Compound; Case; Method; Remark; Result
gas-phase reaction GaMe2(iPr) → GaHMe2 + propene; -; transition-state theory on r2SCAN-D4//PBE0-D3(BJ); not checked against measurements; "log10 of the high-pressure rate constant in s⁻¹ (200 °C) -2.2; log10 of the high-pressure rate constant in s⁻¹ (300 °C) 0.4; log10 of the high-pressure rate constant in s⁻¹ (400 °C) 2.3"
the gas-phase dissociative ionization e⁻ + AlH(vinyl) → AlH⁺ + C2H3 + 2 e⁻; -; r2SCAN-D4//ωB97X-D3(BJ); not checked against measurements; thermochemical threshold energy at 0 K 10.46 eV
amorphous In-Ga oxide (In:Ga = 1:1); "Ga atom (bonded to 5 O; 3.51 Å from the defect) at an O vacancy (charge 0; the missing O was bonded to 3 In and 1 Ga; nearest metals Ga at 1.7 Å, In at 2.0 Å, In at 2.5 Å, In at 2.7 Å and In at 3.2 Å)"; HSE06 on r2SCAN geometries; "such values missed their lab check; a learned potential made the glass; it may ionize in a larger cell"; quadrupole coupling C_Q of ⁷¹Ga 18.7 MHz
Si dangling bond back-bonded to two Si and one O near the interface of the HfO2/SiO2/Si(001) stack; 0.5 Å into the Si from interface 4, the lower (001) face of Si against SiO2, total charge 0, reaction: Si-H + H′2 → Si-H′ + HH′; HISS; "one path at one site in one model; the reactants have a lower arrangement; the same calculation in HSE06 missed its lab check"; energy of the initial state relative to the neutral passivated site alone and H2 in the gas 0.49 eV